r2SCAN+rVV10 run on B₃N₆NaSr₄ [Im3̄m, no. 229], face: (1 0 0) finished: surface energy of the lowest termination of (100) = 1.22 J/m², work function of the lowest termination of (100) = 2.97 eV